Simulation summary

Formula; Symmetry; Case; Functional; Remark; Result; measured
titanium tantalum niobium silicide TiTaNbSi₃; I4mm, no. 107; -; SevenNet-l3i5 (machine-learned potential); -; volume per atom 17.1 Å^3/atom; -
intermetallic MnFe₂Ni₃; C2/m, no. 12; -1% biaxial strain in the (100) plane; r²SCAN; -; net magnetization 1.82 μB per atom; -
ScRh3B; Pm-3m; -; PBE; -; "calculated density 8.660 g/cm³; average nearest-neighbor distance ⟨d_NN⟩ 2.230 Å; cell parameter a 4.119 Å; average of the 12 shortest interatomic distances from the Sc site 2.913 Å"; a = 4.078 Å (antiperovskite)
cobalt palladium nickel germanide CoPd₂NiGe₄; Pm, no. 6; +1.5% uniaxial strain along [001], other dimensions held; optB88-vdW; -; density of electronic states g(E) within roughly 0.2 eV on either side of the Fermi level 0.323 states/eV per atom; -
Hf₃N₈Si₃; P6̄, no. 174; -; PBE; -; calculated lowest direct bandgap 2.294 eV; -
intermetallic WRu₂; P3̄m1, no. 164; -; PET-OMat-S (machine-learned potential); -; volume per atom 14.9 Å^3/atom; -
In₄SSe₃; -; 2D slab, +2.4% biaxial strain in its plane; PBE; doubtful; ionization potential (IP) 5.86 eV; -
GaAuSb; P4/nmm; -; PBEsol; -; enthalpy of formation 0.06 eV atom⁻¹; -